TiCaF6 [Fm-3m] by DD-r2SCANH -> calculated minimum direct band gap 11.12 eV
CaZrPbO5 [P-1] by rMS-RPBEl -> calculated minimum direct band gap 1.953 eV
TiS2 [P42/mnm], 4 GPa by HISS (remark: doubtful) -> calculated minimum direct band gap 0.586 eV
B1 MgSe by SOGGA11-X -> calculated minimum direct band gap 5.462 eV; vs lab value: MgSe (zinc blende, F-43m): band gap 4.05 eV (300 K)
ZnAu2SiSe2S2 [C2] by DSH -> calculated minimum direct band gap 2.320 eV
ScYGe2O7 [C2] by r2SCANh -> calculated minimum direct band gap 5.710 eV
Zn2Mg2S3Se [P3m1], using the Cd2Zn2S3Se cell parameters by MS1 -> calculated minimum direct band gap 2.539 eV
HgMgLi2F6 [R3], uniaxial [0001] strain of +1% by r2SCAN -> calculated minimum direct band gap 3.682 eV
YCuTe2 [P-3m1] by B3PW91 -> calculated minimum direct band gap 1.896 eV
AlBN2 [R3m], 1.5 GPa by HSE06 -> calculated minimum direct band gap 5.427 eV
Bi2CaLi4 [R-3m], using the Li4CaSb2 cell parameters by r2SCANh -> calculated minimum direct band gap 2.124 eV
TiNa2Cl6 [P-3m1] by RS-DDH -> calculated minimum direct band gap 4.657 eV